DFT results

Crystal & Symmetry & Method & Result \\
\hline
Ge₅C & I4̄m2 & GGA-PBE & density of states within about 0.2 eV of the Fermi level 0.100 states/eV per atom \\
Zr₃W₂Si₃ & P6₃/mcm & GGA-PBEsol & volume 17 Å³/atom \\
SnSi₃Ge₄ & P3m1 & GGA-PBE & volume 24 Å³/atom \\
Al4As3Sb & Pmm2 & GGA-PBEsol & calculated band gap 0.7 eV \\